Computed values

* reaction [Pt(SO₄)(H₂O)₃](aq) ⇌ [Pt(SO₄)(OH)(H₂O)₂]⁻(aq) + H⁺(aq), ligand, in any protonation state: sulfate: PBE0-D3(BJ)/SMD//B3LYP-D4 with no outer waters and a literature proton hydration energy (remark: the same calculation in ωB97M-V/SMD missed its lab check; the method's mean absolute error on like measurements is 4.1 log units) acid dissociation constant (pKa) at 25 °C 3.6
* ionization equilibrium [Cd(H₃SiO₄)(H₂O)₅]⁺ ⇌ H⁺ + [Cd(H₃SiO₄)(OH)(H₂O)₄] in aqueous media, ligand, in any protonation state: silicate: ωB97M-V/SMD//B3LYP-D4 with no outer waters and a literature proton hydration energy (remark: this method missed its lab check; the method's mean absolute error on like measurements is 4.1 log units) acid dissociation constant (pKa) at 25 °C 10.4, ΔG° of reaction at 25 °C 59.2 kJ mol⁻¹
* reaction [Mn(C₂O₄)(H₂O)₄](aq) ⇌ [Mn(C₂O₄)(OH)(H₂O)₃]⁻(aq) + H⁺(aq), ligand, in any protonation state: oxalate: PBE0-D3(BJ)/SMD//B3LYP-D4 with 12 explicit outer waters (remark: the same calculation in ωB97M-V/SMD missed its lab check; the method's mean absolute error on like measurements is 2.2 log units) acid dissociation constant (pKa) at 25 °C 8.8
* reaction [WOCl(OH)₂(H₂O)₂](aq) ⇌ [WOCl(OH)₃(H₂O)]⁻(aq) + H⁺(aq): PBE0-D3(BJ)/SMD//B3LYP-D4 with no outer waters and a literature proton hydration energy (remark: the same calculation in ωB97M-V/SMD missed its lab check; the method's mean absolute error on like measurements is 4.1 log units) acid dissociation constant (pKa) at 25 °C 3.5
* reaction [Pd(SO₄)(H₂O)₃](aq) ⇌ [Pd(SO₄)(OH)(H₂O)₂]⁻(aq) + H⁺(aq), ligand, in any protonation state: sulfate: r2SCAN-D4/SMD//B3LYP-D4 with no outer waters and a literature proton hydration energy (remark: the same calculation in ωB97M-V/SMD missed its lab check; the method's mean absolute error on like measurements is 4.0 log units) acid dissociation constant (pKa) at 25 °C 2.9
* ionization of [Y(H₃SiO₄)(H₂O)₇]²⁺ in water to H⁺ and the conjugate base [Y(H₃SiO₄)(OH)(H₂O)₆]⁺, ligand, in any protonation state: silicate: LC-ωPBE-D3(BJ)/SMD//B3LYP-D4 with no outer waters and a literature proton hydration energy (remark: the same calculation in ωB97M-V/SMD missed its lab check; the method's mean absolute error on like measurements is 4.1 log units) acid dissociation constant (pKa) at 25 °C 9.6
* equilibrium [Ni(C₁₀H₁₃N₂O₈)]⁻(aq) + H₂O ⇌ [Ni(C₁₀H₁₂N₂O₈)(H₂O)]²⁻(aq) + H⁺(aq), ligand, in any protonation state: ethylenediaminetetraacetate: ωB97M-V/SMD//B3LYP-D4 with no outer waters and a literature proton hydration energy (remark: this method missed its lab check; the method's mean absolute error on like measurements is 4.1 log units; a species may have a lower form) acid dissociation constant (pKa) at 25 °C 3.6, ΔG° of reaction at 25 °C 20.5 kJ mol⁻¹
* reaction [Ca(C₆H₄O₂)(H₂O)₆](aq) ⇌ [Ca(C₆H₄O₂)(OH)(H₂O)₅]⁻(aq) + H⁺(aq), ligand, in any protonation state: catecholate: ωB97M-V/C-PCM//B3LYP-D4 with no outer waters and a literature proton hydration energy (remark: the same calculation in ωB97M-V/SMD missed its lab check) acid dissociation constant (pKa) at 25 °C 15.3
* reaction [ScF₃(H₂O)₃](aq) ⇌ [ScF₃(OH)(H₂O)₂]⁻(aq) + H⁺(aq): ωB97M-V/SMD//B3LYP-D4 with 12 explicit outer waters plus a DLPNO-CCSD(T) correction found without them (remark: the same calculation in ωB97M-V/SMD missed its lab check; the method's mean absolute error on like measurements is 1.9 log units) acid dissociation constant (pKa) at 25 °C 7.6
* reaction [MoO₂(C₂HO₄)₂(H₂O)](aq) ⇌ [MoO₂(C₂H₂O₄)(C₂O₄)(OH)]⁻(aq) + H⁺(aq), ligand, in any protonation state: oxalate: PBE0-D3(BJ)/SMD//B3LYP-D4 with 12 explicit outer waters (remark: the same calculation in ωB97M-V/SMD missed its lab check; the method's mean absolute error on like measurements is 2.2 log units) acid dissociation constant (pKa) at 25 °C -5.4
* dissociation of [La(C₄H₅O₆)(H₂O)₈]²⁺ into [La(C₄H₄O₆)(H₂O)₇]⁺, H₂O and H⁺ in water, ligand, in any protonation state: L-tartrate: PBE0-D3(BJ)/SMD//B3LYP-D4 with 12 explicit outer waters (remark: the same calculation in ωB97M-V/SMD missed its lab check; the method's mean absolute error on like measurements is 2.2 log units) acid dissociation constant (pKa) at 25 °C 0.4
* the aqueous equilibrium C4H5O5⁻ ⇌ C4H4O5²⁻ + H⁺, ligand, in any protonation state: L-malate: PBE0-D3(BJ)/SMD//B3LYP-D4 with no outer waters and a literature proton hydration energy (remark: the same calculation in ωB97M-V/SMD missed its lab check; the method's mean absolute error on like measurements is 3.8 log units) acid dissociation constant (pKa) at 25 °C 9.0
* aqueous-phase deprotonation step [Mn(C₆H₄O₂)(H₂O)₄] → [Mn(C₆H₄O₂)(OH)(H₂O)₂]⁻ + H₂O + H⁺, ligand, in any protonation state: catecholate: ωB97M-V/SMD//B3LYP-D4 with no outer waters and a literature proton hydration energy (remark: this method missed its lab check; the method's mean absolute error on like measurements is 4.1 log units) acid dissociation constant (pKa) at 25 °C 11.4, ΔG° of reaction at 25 °C 65.2 kJ mol⁻¹
* loss of H⁺ and 2 H₂O from [Cd(C₄H₄O₆)(H₂O)₅] to form [Cd(C₄H₄O₆)(OH)(H₂O)₂]⁻ in water, ligand, in any protonation state: L-tartrate: PBE0-D3(BJ)/SMD//B3LYP-D4 with 12 explicit outer waters (remark: the same calculation in ωB97M-V/SMD missed its lab check; the method's mean absolute error on like measurements is 2.2 log units) acid dissociation constant (pKa) at 25 °C 5.8
* equilibrium between [La(HSO₄)(H₂O)₇]²⁺ + H₂O and [La(SO₄)(H₂O)₈]⁺ + H⁺ in water, ligand, in any protonation state: sulfate: PBE0-D3(BJ)/SMD//B3LYP-D4 with 12 explicit outer waters (remark: the same calculation in ωB97M-V/SMD missed its lab check; the method's mean absolute error on like measurements is 2.2 log units) acid dissociation constant (pKa) at 25 °C -1.0
* ionization equilibrium [Cd(HSO₄)(H₂O)₅]⁺ ⇌ H⁺ + [Cd(SO₄)(H₂O)₅] in aqueous media, ligand, in any protonation state: sulfate: ωB97M-V/SMD//B3LYP-D4 with no outer waters and a literature proton hydration energy (remark: this method missed its lab check; the method's mean absolute error on like measurements is 4.1 log units) acid dissociation constant (pKa) at 25 °C -2.9, ΔG° of reaction at 25 °C -16.5 kJ mol⁻¹
* ionization equilibrium [Mg(C₂H₄NO₂)(H₂O)₄]⁺ ⇌ H⁺ + [Mg(C₂H₄NO₂)(OH)(H₂O)₃] in aqueous media, ligand, in any protonation state: glycinate: PBE0-D3(BJ)/SMD//B3LYP-D4 with 12 explicit outer waters (remark: the same calculation in ωB97M-V/SMD missed its lab check; the method's mean absolute error on like measurements is 2.2 log units) acid dissociation constant (pKa) at 25 °C 8.8
* reaction [Sc(C₆H₅O₇)(H₂O)₄](aq) ⇌ [Sc(C₆H₅O₇)(OH)(H₂O)₃]⁻(aq) + H⁺(aq), ligand, in any protonation state: citrate: r2SCAN-D4/SMD//B3LYP-D4 with 12 explicit outer waters (remark: the same calculation in ωB97M-V/SMD missed its lab check; the method's mean absolute error on like measurements is 2.6 log units) acid dissociation constant (pKa) at 25 °C 6.8
* the aqueous equilibrium [Mn(C2H7NO)(H2O)4]²⁺ ⇌ [Mn(C2H7NO)(OH)(H2O)3]⁺ + H⁺, ligand, in any protonation state: ethanolamine: ωB97M-V/SMD//B3LYP-D4 with no outer waters and a literature proton hydration energy (remark: this method missed its lab check; the method's mean absolute error on like measurements is 4.1 log units) acid dissociation constant (pKa) at 25 °C 9.4, ΔG° of reaction at 25 °C 53.5 kJ mol⁻¹
* the aqueous equilibrium [CeF4(H2O)4] ⇌ [CeF4(OH)(H2O)2]⁻ + H2O + H⁺: ωB97M-V/C-PCM//B3LYP-D4 with no outer waters and a literature proton hydration energy (remark: the same calculation in ωB97M-V/SMD missed its lab check) acid dissociation constant (pKa) at 25 °C 5.3
* ionization equilibrium [Fe(C₆H₅O₂)(H₂O)₄]⁺ ⇌ H⁺ + [Fe(C₆H₄O₂)(H₂O)₄] in aqueous media, ligand, in any protonation state: catecholate: ωB97M-V/C-PCM//B3LYP-D4 with no outer waters and a literature proton hydration energy (remark: the same calculation in ωB97M-V/SMD missed its lab check) acid dissociation constant (pKa) at 25 °C 8.2
* ionization of [Y(C₂H₃O₂)(H₂O)₆]²⁺ in water to H⁺ and the conjugate base [Y(C₂H₃O₂)(OH)(H₂O)₅]⁺, ligand, in any protonation state: acetate: ωB97M-V/SMD//B3LYP-D4 with no outer waters and a literature proton hydration energy (remark: this method missed its lab check; the method's mean absolute error on like measurements is 4.1 log units) acid dissociation constant (pKa) at 25 °C 7.1, ΔG° of reaction at 25 °C 40.4 kJ mol⁻¹
* reaction [Cd(C₂H₆O₇P₂)(H₂O)₄](aq) ⇌ [Cd(C₂H₅O₇P₂)(H₂O)₄]⁻(aq) + H⁺(aq), ligand, in any protonation state: 1-hydroxyethane-1,1-diphosphonate: PBE0-D3(BJ)/SMD//B3LYP-D4 with no outer waters and a literature proton hydration energy (remark: the same calculation in ωB97M-V/SMD missed its lab check; the method's mean absolute error on like measurements is 4.1 log units) acid dissociation constant (pKa) at 25 °C 7.9
* the aqueous equilibrium [CeF3(H2O)4] ⇌ [CeF3(OH)(H2O)2]⁻ + H2O + H⁺: PBE0-D3(BJ)/SMD//B3LYP-D4 with no outer waters and a literature proton hydration energy (remark: the same calculation in ωB97M-V/SMD missed its lab check; the method's mean absolute error on like measurements is 4.1 log units) acid dissociation constant (pKa) at 25 °C 14.1
* reaction [Sn(C₃H₂O₄)(OH)₂(H₂O)₂](aq) ⇌ [Sn(C₃H₂O₄)(OH)₃(H₂O)]⁻(aq) + H⁺(aq), ligand, in any protonation state: malonate: r2SCAN-D4/SMD//B3LYP-D4 with 12 explicit outer waters (remark: the same calculation in ωB97M-V/SMD missed its lab check; the method's mean absolute error on like measurements is 2.6 log units) acid dissociation constant (pKa) at 25 °C 3.4
* reaction [Rh(NH₃)(H₂O)₅]³⁺ ⇌ [Rh(NH₃)(OH)(H₂O)₄]²⁺ + H⁺ in aqueous solution: PBE0-D3(BJ)/SMD//B3LYP-D4 with no outer waters and a literature proton hydration energy (remark: the same calculation in ωB97M-V/SMD missed its lab check; the method's mean absolute error on like measurements is 4.1 log units) acid dissociation constant (pKa) at 25 °C -2.7
* ionization of [Ce(HO₂)₂(H₂O)₅]²⁺ in water to H⁺ and the conjugate base [Ce(HO₂)(O₂)(H₂O)₅]⁺, ligand, in any protonation state: peroxide: r2SCAN-D4/SMD//B3LYP-D4 with no outer waters and a literature proton hydration energy (remark: the same calculation in ωB97M-V/SMD missed its lab check; the method's mean absolute error on like measurements is 4.0 log units) acid dissociation constant (pKa) at 25 °C -2.5
* the aqueous equilibrium [Pd(C5H7O2)(H2O)2]⁺ ⇌ [Pd(C5H7O2)(OH)(H2O)] + H⁺, ligand, in any protonation state: acetylacetonate: ωB97M-V/SMD//B3LYP-D4 with 12 explicit outer waters (remark: this method missed its lab check; the method's mean absolute error on like measurements is 1.6 log units) acid dissociation constant (pKa) at 25 °C 7.5, ΔG° of reaction at 25 °C 42.6 kJ mol⁻¹
* equilibrium between [Ce(C₂H₄O₂)(OH)(H₂O)₇]³⁺ and [Ce(C₂H₃O₂)(OH)(H₂O)₆]²⁺ + H₂O + H⁺ in water, ligand, in any protonation state: acetate: LC-ωPBE-D3(BJ)/SMD//B3LYP-D4 with no outer waters and a literature proton hydration energy (remark: the same calculation in ωB97M-V/SMD missed its lab check; the method's mean absolute error on like measurements is 4.1 log units) acid dissociation constant (pKa) at 25 °C -6.4
* the aqueous equilibrium [La(C3H2O4)(H2O)8]⁺ ⇌ [La(C3H2O4)(OH)(H2O)6] + H2O + H⁺, ligand, in any protonation state: malonate: ωB97M-V/SMD//B3LYP-D4 with 12 explicit outer waters (remark: this method missed its lab check; the method's mean absolute error on like measurements is 1.6 log units) acid dissociation constant (pKa) at 25 °C 12.6, ΔG° of reaction at 25 °C 71.7 kJ mol⁻¹
* reaction [Au(C₂H₃N₃)(H₂O)₃]³⁺ ⇌ [Au(C₂H₃N₃)(OH)(H₂O)₂]²⁺ + H⁺ in aqueous solution, ligand, in any protonation state: 1,2,4-triazole: r2SCAN-D4/SMD//B3LYP-D4 with no outer waters and a literature proton hydration energy (remark: the same calculation in ωB97M-V/SMD missed its lab check; the method's mean absolute error on like measurements is 4.0 log units) acid dissociation constant (pKa) at 25 °C -16.9
* reaction [Bi(C₄H₄O₆)(H₂O)₅]⁺ ⇌ [Bi(C₄H₃O₆)(H₂O)₃] + 2 H₂O + H⁺ in aqueous solution, ligand, in any protonation state: L-tartrate: r2SCAN-D4/SMD//B3LYP-D4 with 12 explicit outer waters (remark: the same calculation in ωB97M-V/SMD missed its lab check; the method's mean absolute error on like measurements is 2.6 log units) acid dissociation constant (pKa) at 25 °C 0.4